First-principles data

| Compound | Space group | Case | Method | Remark | Result |
|---|---|---|---|---|---|
| amorphous SiO2 with one OH group to six Si (modelled as Si36O75H6) | - | reaction Si-O + HBr → Si-Br + H-O of one molecule with one Si-O bond, at one 1.61 Å bond picked as typical, with the attacked Si bonded to 4 O, and the leaving O to 2 Si at an angle of 170° to the bond | PBE0-D3(BJ) on r²SCAN+rVV10 geometries | the glass is a bond-switching model; the attacked bond doesn't fully break; a higher saddle may lie on the way | computed supercell bandgap at the Γ point in the transition state 5.69 eV |
| h-BN | P63/mmc | Mg on B's site, at the measured lattice, charge 0, spin 1/2, about C1 symmetry, nucleus: B with 3 N at 1.43 to 1.45 Å, 1.43 Å from the atom with the most spin | PBEsol on HSE06 geometries | - | ¹¹B isotropic HFCC -6.12 MHz; dipolar hyperfine coupling T of ¹¹B (A∥ = a_iso + 2T) 3.97 MHz; ¹¹B nuclear quadrupole coupling eQV_zz/h 3.35 MHz; Voronoi spin population of the atom 0.010 electrons |
| wurtzite GaN | P63mc | Mn on Ga's site, charge +1, spin 3/2, about Cs symmetry, nucleus: N with 1 Mn at 1.88 Å and 3 Ga at 2.00 to 2.01 Å, 1.88 Å from the atom with the most spin | HSE06 hybrid DFT | - | ¹⁴N HFC principal value A_ii (lowest in magnitude) -0.82 MHz; ¹⁴N principal hyperfine coupling constant (middle by magnitude) -2.30 MHz; largest-magnitude principal component of the nitrogen-14 hyperfine interaction -8.89 MHz; core spin-polarisation contribution to the ¹⁴N Fermi contact term 2.06 MHz |
| regular Al-O bond near the interface of Al2O3 on cation-terminated In0.5Ga0.5As(001) | - | 1.3 Å into the amorphous Al2O3 from interface 1, the upper cation-terminated (001) face of In0.5Ga0.5As against Al2O3, total charge 0, reaction: among the atoms of Al-O + HCl, a step that breaks In-Cl, O-Al, Al-O and O-H and forms As-In, O-H, Al-O and Al-Cl | HISS | one path at one site in one model; an end point may not be fully relaxed; not checked against measurements | ΔE = E_final − E_initial 1.58 eV |
| bilayer of GaSe-type GaInS2 (S-Ga-In-S from the bottom) on GaSe sliding from AbbA BaaB to AbbA CbbC stacking | - | bottom-up stacking notation, uppercase anions, strained into a commensurate 1×1 cell | DFT-LDA | not checked against measurements | lattice constant 3.684 Å; change in the electrostatic potential jump, upper minus lower vacuum 2.1 mV; magnitude of ΔP_2D/2 on switching (out-of-plane dipole per unit area) 0.009 pC/m; barrier to interlayer sliding starting from AbbA CbbC stacking 16.18 meV per unit cell; sliding barrier per area (out of AbbA CbbC stacking) 1.377 meV/Å²; per-cell sliding energy barrier out of AbbA BaaB stacking 14.75 meV per unit cell |
| α-AlF3(01-12) with one added AlF3 unit | - | ligand transfer F* + Zn(acac)2 → acac* + ZnF(acac), which hands acac to the added Al atom (originally bonded to 5 F), 1.92 nm² cell | r²SCAN+rVV10 | the saddle covers only part of the step | ΔE_ZPE for the barrier measured from the adsorbed state -0.02 eV; zero-point energy correction to the transition-state energy, relative to the separated reactants -0.02 eV |
| (0001) surface of α-quartz SiO2 bearing 9.7 geminal silanols per nm² | - | one impact of a neutral 25 eV Ar atom, incident along the normal, aimed at a point 0.1 Å from the highest Si atom, on a line that passes 1.36 Å from O at the top and 1.42 Å from O 0.2 Å below the top, slab at 0 K | r²SCAN molecular dynamics | not checked against measurements; one trajectory, not a mean | polar exit angle θ_f of scattered Ar, measured from the normal 33 degrees; angular deflection of the scattered argon from its initial direction 147 degrees |
| InGaZnO4 quenched into the amorphous state at 3 K ps⁻¹ | - | Ga atom (bonded to 4 O; 3.95 Å from the defect) at an O vacancy holding one H (charge +1; as H on metal; the missing O was bonded to 1 In, 1 Ga and 1 Zn; nearest metals Zn at 1.8 Å, In at 2.0 Å, Ga at 2.5 Å, Ga at 3.3 Å and In at 3.7 Å) | LAK on r²SCAN geometries | such values missed their lab check; a learned potential made the glass | C_Q(⁷¹Ga) -21.0 MHz |